Simulation summary

crystal & symmetry & functional & remark & alloy formation enthalpy from the P-43m parent compounds Cu3Cd3P4 and Cu3Mg3P4 [meV/atom] \\
\hline
CdMg2Cu3P4 & P-42m, no. 111 & DFT-LDA & doubtful: it includes the strain energy of another functional's geometry & 1.819 \\